* monoclinic In2AlSc3N6 (No. 8): r2SCAN mean distance from In to its 6 nearest neighbours 2.280 Å, mean distance from Al to its 6 nearest neighbours 2.159 Å
* monoclinic GaInSc4Y6N12 (No. 12): r2SCAN mean distance from In to its 6 nearest neighbours 2.431 Å, mean distance from Ga to its 6 nearest neighbours 2.350 Å
* monoclinic InAl2Sc3N6 (No. 8): PBEsol mean distance from In to its 6 nearest neighbours 2.290 Å, mean distance from Al to its 6 nearest neighbours 2.112 Å
* Ag3In2BiO6 (C2/m): PBEsol mean distance from In to its 6 nearest neighbours 2.193 Å, mean distance from Bi to its 6 nearest neighbours 2.350 Å
* monoclinic Ta2InLuO8 (No. 3): r2SCAN mean distance from In to its 6 nearest neighbours 2.181 Å, mean distance from Lu to its 6 nearest neighbours 2.220 Å